Computed values

compound & symmetry & theory & remark & result \\
\hline
Ba2AuGaCl8 & P4mm & PET-MAD-S 1.6 (machine-learned potential) & doubtful: it includes the strain energy of another functional's geometry & ΔHf -1.76 eV atom⁻¹ \\
VTiO4 & Pmn21 & rVV10+U & - & magnetic moment 0.17 Bohr magnetons per atom \\